Calculated properties

Compound; Symmetry; Method; Square-wire resistivity ρ (w = 8 nm, T = 300 K) [μΩ cm]
tetragonal NaCaMgZrCo3Si3; P4/nmm, no. 129; PBEsol; 45.8